{"compound": "Y2B3C2", "space_group": "Cmmm", "system": "at the r2SCAN equilibrium geometry, lattice constants ordered a < c < b", "method": "r2SCAN", "average carrier speed at the Fermi level [×10⁵ m/s]": 6.26}
{"compound": "Ruddlesden-Popper Sr3Ti2O7 with 2 Al for Ti and 1 O vacancy in 2 formula units", "system": "lowest arrangement found, stress-free, space group Cmmm", "method": "r²SCAN+rVV10", "remark": "not checked against measurements", "average bond length at the Sr sites [Å]": 2.659, "shortest bond distance involving strontium [Å]": 2.433, "ECoN(Sr)": 9.2, "greatest distance of any Sr atom from its ideal site [Å]": 0.01, "average bond length at the Ti sites [Å]": 1.964, "shortest bond distance involving titanium [Å]": 1.922}
{"compound": "amorphous indium zinc oxide with an atomic In:Zn ratio of 5:1", "system": "O atom (bonded to 3 In; 3.20 Å from the defect) at an O vacancy (charge 0; the missing O was bonded to 4 In; nearest metals In at 2.1 Å, In at 2.2 Å, In at 2.6 Å, In at 2.7 Å and Zn at 3.3 Å)", "method": "HSE06 on r²SCAN geometries", "remark": "such values missed their lab check; a learned potential made the glass; the structure isn't a minimum in HSE06", "oxygen-17 quadrupolar coupling C_Q [MHz]": 6.14}
{"compound": "[Sb(SO4)(OH)(H2O)2] species in an aqueous medium", "system": "seesaw, singlet, ligand bound by 1 sulfuryl O; ligand, in any protonation state: sulfate", "method": "ωB97M-V/SMD//B3LYP-D4 with no outer waters", "ε_HOMO [eV]": -10.306, "LUMO eigenvalue (state may have diffuse character) [eV]": 0.353, "solvation free energy (continuum model) [kJ/mol]": -265.7, "net dipole moment [D]": 22.20}
{"compound": "the aqueous cleavage of the Si-H bond of Si(SiH3)2(OH)-H (a cluster model of silicon) by OH⁻", "system": "3 further explicit waters, etchant at 1 mol/L, associative path", "method": "B3LYP-D4/C-PCM", "remark": "this method missed its lab check", "ΔG(lower → upper point) at T = 25 °C using the barrier-determining pair from ωB97M-V [kJ/mol]": 66.4}
{"compound": "gas-phase dissociative ionization e⁻ + CaMe2 → CaMe + CH3⁺ + 2 e⁻", "method": "r²SCAN-D4//ωB97X-D3(BJ)", "remark": "not checked against measurements", "thermochemical reaction threshold ΔE(0 K) [eV]": 12.07}
{"compound": "the reaction CHCHC* → CHC* + CH* on Rh(211)", "method": "optB88-vdW//rev-vdW-DF2", "remark": "not checked against measurements", "reaction energy for separately adsorbed reactants and products [eV]": -0.24}
{"compound": "Σ9 (110)/(-7-78)[1-10] asymmetric tilt grain boundary in bcc W", "method": "r2SCAN", "r_void,max (void center to nearest nucleus) [Å]": 2.19}
{"compound": "silanol-terminated SiO2 (α-cristobalite, (101) face) with 4.9 single ≡Si–OH sites per nm²", "system": "Hf atom (in C11H13Hf; bonded to 11 C, and to O of the surface) of the adsorbed product of the step O-H* + HfCp2Me2 → O-Hf(C5H5)2Me* + CH4, at a coverage of 0.61/nm²", "method": "r²SCAN on r²SCAN+rVV10 geometries", "remark": "the product may have lower forms", "Bader atomic charge q(Hf) in the electronic ground state [e]": 2.23, "QTAIM charge of Hf in the presence of the core hole, including the hole's charge [e]": 2.14, "increase in the adsorbate's Bader electron population with the core hole (an overestimate of the charge transfer)": 0.18}
{"compound": "Ni2GeP", "space_group": "Pbcm", "system": "structure relaxed with r2SCAN, axes chosen so that a > b > c", "method": "PBEsol + Boltzmann transport with a constant mean free path", "remark": "not checked against measurements", "transverse Lorentz-force magnetoresistance Δρ/ρ (mean over three axes, B × MFP = 100 T nm) [%]": 4.8, "transverse Lorentz-force magnetoresistance Δρ/ρ (mean over three axes, B × MFP = 1000 T nm) [%]": 84, "longitudinal orbital magnetoresistance Δρ/ρ at Bℓ = 100 T nm, averaged over three axes [%]": 2.7, "longitudinal orbital magnetoresistance Δρ/ρ at Bℓ = 1000 T nm, averaged over three axes [%]": 32}
{"compound": "pristine (100) facet of Cu", "system": "ordered monolayer of the carboxylic acid C12H24O2 (R-COOH → RCOO* + ½ H2, R = undecyl), coverage 4.51 molecules nm⁻², 2 per surface cell", "method": "r²SCAN+rVV10 on rev-vdW-DF2 geometries", "remark": "this kind of calculation missed its lab check; such changes were mostly too negative", "coating-induced work function change [eV]": -0.79}
{"compound": "amorphous HfO2 surface bearing 6.7 OH groups per nm²", "system": "(1,3-cyclohexadiene)(p-cymene)ruthenium adsorbed, slab cell with a surface area of 1.19 nm²", "method": "rev-vdW-DF2//r²SCAN+rVV10", "remark": "not checked against measurements; one patch of a glass that a learned potential made", "ΔE_ads for the molecularly adsorbed state (negative = stable) [eV]": -1.16}
{"compound": "the gas-phase ion-pair formation e⁻ + Ga(NEt2)3 → Ga(NEt2)2⁻ + NEt2⁺ (rearranged) + e⁻", "method": "r²SCAN-D4//ωB97X-D3(BJ)", "remark": "not checked against measurements", "thermochemical reaction threshold ΔE(0 K) [eV]": 6.58}
{"compound": "Si", "system": "H-Ag pair (H_i–Ag_Si), charge +1, spin 1/2, about C1 symmetry, nucleus: Ag with 1 H at 1.77 Å and 4 Si at 2.40 to 2.77 Å, part of the defect, 2.52 Å from the atom with the most spin", "method": "DD-PBE0 on HSE06 geometries", "spin density integrated over the atom's Voronoi cell [electrons]": 0.122}
{"compound": "SrIn4", "space_group": "I4/mmm", "system": "r2SCAN structure", "method": "r²SCAN + SOC", "specific Sharvin conductance, (001) plane [×10¹⁵ S/m²]": 0.146, "specific Sharvin conductance, (100) plane [×10¹⁵ S/m²]": 0.296, "specific Sharvin conductance, (110) plane [×10¹⁵ S/m²]": 0.284, "specific Sharvin conductance, (101) plane [×10¹⁵ S/m²]": 0.280, "specific Sharvin conductance, (111) plane [×10¹⁵ S/m²]": 0.276}
{"compound": "Ge–H bond cleavage in the germanium cluster model GeH(GeH3)2-H by OH⁻ in aqueous solution", "system": "microsolvated by 3 additional H2O, c(etchant) = 1 mol/L, direct path without an adduct", "method": "PBE0-D3(BJ)/SMD//B3LYP-D4", "remark": "this method missed its lab check; the change with temperature is unreliable; rough, as its top isn't a saddle; ωB97M-V's barriers for Ge and SiGe are far above those from measured etch rates", "log10 of the reaction rate per bond in 1/s from the Eyring equation at 80 °C with 1 M etchant": -6.9}